Calculated properties

| Compound | Space group | Case | Method | Remark | Result | experiment |
|---|---|---|---|---|---|---|
| BaPd6Sb4 | P-6m2 | neutral Sb-on-Pd antisite (6-fold site), 33-atom cell | r²SCAN | doubtful: the result may have an error that comes from the set-up or the analysis | average outward breathing displacement of the defect's nearest neighbours 0.278 Å | - |
| tetragonal ScGe2TaO8 | I-4m2 | substitutional S impurity at the O site (SO) (site 1 of 2), 1 in every 32 substituted | WC | doubtful: it includes the strain energy of another functional's geometry | ΔE_sub 4.12 eV | - |
| Y2IrSi2 | P4/mbm | (100) surface, 9.7 Å film | HISS+SOC | doubtful: it includes the strain energy of another functional's geometry | surface energy per unit area 1.75 J/m² | - |
| (110) tetragonal CoPtNi3Al3 surface | P4mm | 6.0 Å thin film | r2SCAN+rVV10 | - | work function 5.02 eV | - |
| AgBrCl | - | atomically thin sheet | GFN1-xTB (tight binding) | doubtful: it relaxed to a cell whose proportions differ from the given one's by over 8% | N(E) within ~0.4 eV of EF 0.878 states/eV per atom | - |
| (110) tetragonal ordered Mg0.5Cd0.5S0.5Se0.5 surface | P4/mmm | 16.3 Å thin film | HSE06 | - | mean nearest-neighbor separation 2.658 Å; distance between the top and bottom atomic planes of the slab 14.23 Å; minimum nearest-neighbour distance 2.481 Å | - |
| stibnite antimony(III) sulfide | Pnma | - | r2SCAN+D3(BJ) | - | formation enthalpy -0.38 eV per atom | formation enthalpy -36 kcal/mol (298 K) |
| tetragonal BaMg2Ag4 | I4/mmm | - | LDA | - | N(E) within ~0.4 eV of EF 0.382 states/eV per atom | - |
| orthorhombic Ti5Ta5Si6 | Amm2 | neutral Ta-site vacancy (VTa) (next to 5 Si, 4 Ta and 6 Ti), 32-atom supercell, referenced to the pure elements | r²SCAN | - | E_form 3.02 eV | - |
| Sc2In2AlGa2N7 | Cm | - | HSE06 | - | volume 10.8 Å^3/atom | - |
| monoclinic ordered In0.2Ga0.8P0.4Sb0.6 | Cm | substitutional Pb impurity at the Ga site (PbGa) (next to 1 P and 3 Sb), 1 in every 12 substituted | r²SCAN | - | N(E) within ~0.4 eV of EF 0.123 states/eV per atom | - |
| tetragonal Sc3In2Al | P4/mmm | - | PBEsol | - | N(E) within ~0.4 eV of EF 0.828 states/eV per atom | - |
| Ta2NbGa2 | P4/mbm | (100) surface, 10.3 Å film | SevenNet-l3i5 (machine-learned potential) | - | surface energy per unit area 2.41 J/m² | - |
| tetragonal Ru3RhAl4 | P4/mmm | substitutional Sn impurity at the Al site (SnAl) (next to 4 Rh and 4 Ru), 1 in every 16 substituted | PBEsol | - | ΔE_sub 1.31 eV | - |
| tetragonal BaTeSe2 | P4mm | substitutional K impurity at the Ba site (KBa), 1 in every 8 substituted | r²SCAN | - | lattice constant a 5.399 Å; c lattice constant 4.350 Å; ⟨dNN⟩ (dopant site, 8-fold coordination) 3.515 Å; ΔV/V (per-atom volumes) -0.552 % | - |
| monoclinic YTiSi2O7 | C2 | - | r²SCAN | - | theoretical largest energy gap near the Fermi level 3.284 eV; theoretical electronic gap between occupied and empty levels 1.070 eV | - |